DFT results

aqueous [Fe(C7H6N2)(H2O)5]³⁺, octahedral, sextet, ligand bound by 1 ring N, protonated at ring N; ligand, in any protonation state: benzimidazole by B3LYP-D4/C-PCM with no outer waters → bond length from Fe to the ligand's ring N 2.017 Å, shortest bond length from Fe to water 2.050 Å, longest bond length from Fe to water 2.097 Å